{"formula": "Ca2Pd2Sb", "sg": "Fdd2", "case": "(100) surface plane", "xc": "r2SCAN meta-GGA", "E_surf [J/m^2]": 0.8}
{"formula": "Ti4Ta2Nb5", "sg": "P-1", "case": "(1-33) surface plane", "xc": "r2SCAN meta-GGA", "E_surf [J/m^2]": 2.2}